Computed values

Formula  Space group  Functional  Result
trigonal KMnOsO6  P312  DFT-r2SCAN  field gradient Vzz (K) -1.39 ×10²¹ V/m²; field gradient's asymmetry (K) 0.06; quadrupole coupling size (K) 2.02 MHz; highest NQR line (K) 1.01 MHz; field gradient Vzz (Mn) 0.51 ×10²¹ V/m²; field gradient's asymmetry (Mn) 0.99
rhombohedral Sr3AgSbO6  R-3c  DFT-r2SCAN  field gradient Vzz (Sb) 1.49 ×10²¹ V/m²; field gradient's asymmetry (Sb) 0.00; quadrupole coupling size (Sb) 19.6 MHz; highest NQR line (Sb) 5.89 MHz; field gradient Vzz (O) 6.65 ×10²¹ V/m²; field gradient's asymmetry (O) 0.48
tetragonal NiAgIn4  P4/mmm  DFT-r2SCAN  field gradient Vzz (In) -5.81 ×10²¹ V/m²; field gradient's asymmetry (In) 0.67; quadrupole coupling size (In) 109 MHz; highest NQR line (In) 17.4 MHz
orthorhombic CaLaNiZn  Amm2  DFT-r2SCAN  field gradient Vzz (Ca) 1.18 ×10²¹ V/m²; field gradient's asymmetry (Ca) 0.20; quadrupole coupling size (Ca) 1.16 MHz; highest NQR line (Ca) 0.248 MHz; field gradient Vzz (La) 4.02 ×10²¹ V/m²; field gradient's asymmetry (La) 0.49
monoclinic AlSn4S6  Cc  r2SCAN+rVV10  field gradient Vzz (Al) 1.08 ×10²¹ V/m²; field gradient's asymmetry (Al) 0.45; quadrupole coupling size (Al) 3.81 MHz; highest NQR line (Al) 1.10 MHz
rhombohedral Nb4GaC2  R-3m  DFT-r2SCAN  field gradient Vzz (Ga) -15.8 ×10²¹ V/m²; field gradient's asymmetry (Ga) 0.00; quadrupole coupling size (Ga) 65.2 MHz; highest NQR line (Ga) 32.6 MHz; field gradient Vzz (C) 0.03 ×10²¹ V/m²
Mn3FeRh2As3  Amm2  DFT-r2SCAN  field gradient Vzz (Fe) 3.73 ×10²¹ V/m²; field gradient's asymmetry (Fe) 0.96; field gradient Vzz (Rh) 1.99 ×10²¹ V/m²; field gradient's asymmetry (Rh) 0.79
triclinic C32H34N2O2S2  P-1  r2SCAN+rVV10  field gradient Vzz (O) -14.1 ×10²¹ V/m²; field gradient's asymmetry (O) 0.15; quadrupole coupling size (O) 8.74 MHz; highest NQR line (O) 2.61 MHz; field gradient Vzz (N) -8.45 ×10²¹ V/m²; field gradient's asymmetry (N) 0.13
orthorhombic HfPd6Ge  Cmmm  DFT-r2SCAN  field gradient Vzz (Hf) 9.34 ×10²¹ V/m²; field gradient's asymmetry (Hf) 0.95; quadrupole coupling size (Hf) 761 MHz; highest NQR line (Hf) 147 MHz; field gradient Vzz (Ge) 4.16 ×10²¹ V/m²; field gradient's asymmetry (Ge) 0.50
monoclinic Sc8C2N3  C2/m  DFT-r2SCAN  field gradient Vzz (C) 0.72 ×10²¹ V/m²; field gradient's asymmetry (C) 0.06
hexagonal Zr6CoAl2  P-62m  DFT-r2SCAN  field gradient Vzz (Co) 9.26 ×10²¹ V/m²; field gradient's asymmetry (Co) 0.00; quadrupole coupling size (Co) 94.0 MHz; highest NQR line (Co) 20.1 MHz; field gradient Vzz (Al) 2.93 ×10²¹ V/m²; field gradient's asymmetry (Al) 0.00
monoclinic K2PbSc2O6  C2/m  DFT-r2SCAN  field gradient Vzz (K) -4.28 ×10²¹ V/m²; field gradient's asymmetry (K) 0.02; quadrupole coupling size (K) 6.25 MHz; highest NQR line (K) 3.12 MHz; field gradient Vzz (Pb) 17.2 ×10²¹ V/m²; field gradient's asymmetry (Pb) 0.42
orthorhombic YHfRh  Pnma  DFT-r2SCAN  field gradient Vzz (Y) -2.59 ×10²¹ V/m²; field gradient's asymmetry (Y) 0.06; field gradient Vzz (Hf) 10.0 ×10²¹ V/m²; field gradient's asymmetry (Hf) 0.17; quadrupole coupling size (Hf) 817 MHz; highest NQR line (Hf) 175 MHz
cubic Sr3Y2Ge3O12  Ia-3d  DFT-r2SCAN  field gradient Vzz (Ge) -4.16 ×10²¹ V/m²; field gradient's asymmetry (Ge) 0.00; quadrupole coupling size (Ge) 19.7 MHz; highest NQR line (Ge) 3.28 MHz; field gradient Vzz (O) 9.61 ×10²¹ V/m²; field gradient's asymmetry (O) 0.12
Ni7Ga2Ge2  P-6m2  DFT-r2SCAN  field gradient Vzz (Ge) 14.1 ×10²¹ V/m²; field gradient's asymmetry (Ge) 0.00; quadrupole coupling size (Ge) 66.9 MHz; highest NQR line (Ge) 11.2 MHz
rhombohedral Ge3As2Se6  R-3m  r2SCAN+rVV10  field gradient Vzz (As) -1.98 ×10²¹ V/m²; field gradient's asymmetry (As) 0.00; quadrupole coupling size (As) 14.9 MHz; highest NQR line (As) 7.44 MHz
MoNi3  Pmmn  DFT-r2SCAN  field gradient Vzz (Mo) -2.08 ×10²¹ V/m²; field gradient's asymmetry (Mo) 0.58; quadrupole coupling size (Mo) 1.11 MHz; highest NQR line (Mo) 0.314 MHz
Pd4Pt4Sn  I4/mmm  DFT-r2SCAN  field gradient Vzz (Pd) -2.80 ×10²¹ V/m²; field gradient's asymmetry (Pd) 0.50; quadrupole coupling size (Pd) 44.6 MHz; highest NQR line (Pd) 12.8 MHz; field gradient Vzz (Sn) 2.32 ×10²¹ V/m²; field gradient's asymmetry (Sn) 0.00
tetragonal CaPt2B2C  I4/mmm  DFT-r2SCAN  field gradient Vzz (Ca) 1.38 ×10²¹ V/m²; field gradient's asymmetry (Ca) 0.00; quadrupole coupling size (Ca) 1.37 MHz; highest NQR line (Ca) 0.293 MHz; field gradient Vzz (B) -1.99 ×10²¹ V/m²; field gradient's asymmetry (B) 0.00
tetragonal V3Ge  P4/mmm  DFT-r2SCAN  field gradient Vzz (Ge) 2.51 ×10²¹ V/m²; field gradient's asymmetry (Ge) 0.00; quadrupole coupling size (Ge) 11.9 MHz; highest NQR line (Ge) 1.98 MHz
tetragonal La5Cu4GaAl15  I4mm  DFT-r2SCAN  field gradient Vzz (Ga) 0.67 ×10²¹ V/m²; field gradient's asymmetry (Ga) 0.00; quadrupole coupling size (Ga) 2.77 MHz; highest NQR line (Ga) 1.38 MHz
triclinic C20H14I2N4O2  P-1  r2SCAN+rVV10  field gradient Vzz (O) -13.9 ×10²¹ V/m²; field gradient's asymmetry (O) 0.40; quadrupole coupling size (O) 8.58 MHz; highest NQR line (O) 2.50 MHz; field gradient Vzz (I) 135 ×10²¹ V/m²; field gradient's asymmetry (I) 0.04
CrSeS  P63mc  r2SCAN+rVV10  field gradient Vzz (Cr) -4.42 ×10²¹ V/m²; field gradient's asymmetry (Cr) 0.77; quadrupole coupling size (Cr) 16.0 MHz; highest NQR line (Cr) 8.76 MHz; field gradient Vzz (Se) -13.8 ×10²¹ V/m²; field gradient's asymmetry (Se) 0.14
K2ZrAs2O6  P-3m1  DFT-r2SCAN  field gradient Vzz (O) 9.71 ×10²¹ V/m²; field gradient's asymmetry (O) 0.12; quadrupole coupling size (O) 6.01 MHz; highest NQR line (O) 1.80 MHz